According to PBEsol, cubic NiSi2(110) in Fm-3m, #225 (3.8 Å film) has a nearest-neighbor distance averaged over all atoms of 2.291 Å, a film thickness t from the outermost nuclear positions of 2.029 Å and a smallest interatomic separation of 2.291 Å.
At the PBE level, monoclinic Ti3GaAl2(001) in P2/m, #10 (13.9 Å film) shows a nearest-neighbor distance averaged over all atoms of 2.780 Å, a film thickness t from the outermost nuclear positions of 11.82 Å and a smallest interatomic separation of 2.759 Å.
According to PBE, the (11-20) surface of Cu2InAlO4 in P-3m1 (7.8 Å film) has a nearest-neighbor distance averaged over all atoms of 1.894 Å, a film thickness t from the outermost nuclear positions of 6.752 Å and a smallest interatomic separation of 1.800 Å.
According to PBE, tetragonal CaMnSi(100) in P4/nmm, #129 (7.9 Å film) has a nearest-neighbor distance averaged over all atoms of 2.546 Å, a film thickness t from the outermost nuclear positions of 6.311 Å and a smallest interatomic separation of 2.288 Å.
According to PBE, α-WSi2(001) (11.8 Å film) has a nearest-neighbor distance averaged over all atoms of 2.577 Å, a film thickness t from the outermost nuclear positions of 10.36 Å and a smallest interatomic separation of 2.550 Å.
At the PBE level, InP(110) (12.6 Å film) shows a nearest-neighbor distance averaged over all atoms of 2.555 Å, a film thickness t from the outermost nuclear positions of 10.99 Å and a smallest interatomic separation of 2.536 Å.
According to r2SCAN, O3-NaCoO2(11-20) in R-3m, #166 (7.2 Å film) has a nearest-neighbor distance averaged over all atoms of 1.972 Å, a film thickness t from the outermost nuclear positions of 6.383 Å and a smallest interatomic separation of 1.822 Å.
At the r2SCAN level, the (11-20) surface of CoNiSi4 in R-3m (3.8 Å film) shows a nearest-neighbor distance averaged over all atoms of 2.275 Å, a film thickness t from the outermost nuclear positions of 2.075 Å and a smallest interatomic separation of 2.262 Å.